Simulation summary

| formula | case | functional | remark | shortest I-Ir bond length between adsorbate and surface [Å] |
|---|---|---|---|---|
| HI adsorbed on the bare (111) facet of Ir | adsorbed as the whole molecule, 0.98 per square nanometre | rev-vdW-DF2 | at best metastable, as a reacted form is lower in r2SCAN+rVV10 | 2.69 |